DFT results

Formula; Symmetry; System; Theory; Remark; Result
monoclinic HfO2; P21/c; As on O's site, on the O site with 3 Hf neighbours at a mean 2.08 Å, net spin 0 μB at charge +5 and 1 μB at charge +4, in a metastable form at charge +4; HISS; "it has rearranged away from the named sites; one charge is never the lowest (negative U)"; "configuration coordinate displacement ΔQ for the +5/+4 transition 6.24 amu^½ Å; maximum displacement of any atom between the q = +5 and q = +4 geometries 0.49 Å"
4H-carborundum; P6₃mc; point defect B_Si, h configuration on the Si sublattice, M(q = 0) = 1 μ_B, M(q = -1) = 0 μ_B; r2SCAN; -; "configuration coordinate displacement ΔQ for the 0/-1 transition 1.61 amu^½ Å; maximum displacement of any atom between the q = 0 and q = -1 geometries 0.33 Å"
β-trisilicon tetranitride; -; nearest-neighbor v_N–v_Si pair, nitrogen site having 3 silicon neighbours, mean distance 1.73 Å, excess of spin-up over spin-down worth 3 μB at charge +2 and 2 μB at charge +1; HISS; "the same atoms are lower as another defect; the spin is unsure"; "configuration coordinate displacement ΔQ for the +2/+1 transition 1.07 amu^½ Å; maximum displacement of any atom between the q = +2 and q = +1 geometries 0.11 Å"
quartz (silicon(IV) oxide); P3₂21; point defect v_Si, spin state with total moment 0 μB for defect charge 0 and 1 μB for defect charge -1, metastable form of the defect at charge -1; r2SCAN; one charge is never the lowest (negative U); "configuration coordinate displacement ΔQ for the 0/-1 transition 7.43 amu^½ Å; maximum displacement of any atom between the q = 0 and q = -1 geometries 1.25 Å"
wurtzite GaN; P63mc; K on Ga's site, net spin 1 μB at charge -1 and 0 μB at charge -2; r2SCAN; -; "configuration coordinate displacement ΔQ for the -1/-2 transition 2.06 amu^½ Å; maximum displacement of any atom between the q = -1 and q = -2 geometries 0.19 Å"
elemental silicon; -; nearest-neighbor S_Si–Clᵢ pair, overall spin moment 0 μB when the defect charge is +1, 1 μB when it is 0; DD-r²SCAN; it has rearranged away from the named sites; "configuration coordinate displacement ΔQ for the +1/0 transition 7.26 amu^½ Å; maximum displacement of any atom between the q = +1 and q = 0 geometries 0.84 Å"